Computed values

Task: estimate the r2SCAN+rVV10 result for orthorhombic Ag2ZnSnTe2S2 in Fmm2.
Answer: electronic density of states N(E_F) with SO coupling 0.05 per eV per atom

Q: What does r2SCAN give for tetragonal YBi2Cu2O4Se2 in I4/mmm?
A: The electronic density of states N(E_F) with SO coupling is 0.21 per eV per atom.